Simulation summary

Calculations on a surface Ta atom (bonded to 5 N, and to O of the adsorbate; 0.6 Å below the adsorbate-free surface's top heavy atom) beside intact adsorbed EtOH on adsorbate-free cubic-phase TaN(100) with structural distortion (at a coverage of 0.65/nm²) with r2SCAN+rVV10 (remark: the thin slab distorts; the surface is metastable, as it has a lower form) yield a shortest bond length Ta-N of 2.21 Å, a longest bond length Ta-N of 2.29 Å and a bond length Ta-O (to the adsorbate) of 2.22 Å.